{"compound": "Cs₂TlPu₃O₁₂", "space_group": "No. 12", "method": "HSE06", "calculated direct band gap [eV]": 2.19}
{"compound": "RuSeS", "space_group": "No. 31", "method": "HSE06", "calculated direct band gap [eV]": 2.09, "bandgap calculated with spin–orbit coupling (SOC) [eV]": 1.51}
{"compound": "Ba₆Zn₆HfS₁₄", "space_group": "No. 140", "method": "HSE06", "calculated direct band gap [eV]": 3.01, "bandgap calculated with spin–orbit coupling (SOC) [eV]": 2.90, "calculated minimum direct band gap with spin-orbit coupling [eV]": 2.90}
{"compound": "Cs₂PtBr₂Cl₂", "space_group": "No. 25", "method": "HSE06", "calculated direct band gap [eV]": 3.29, "bandgap calculated with spin–orbit coupling (SOC) [eV]": 3.00, "calculated minimum direct band gap with spin-orbit coupling [eV]": 3.00}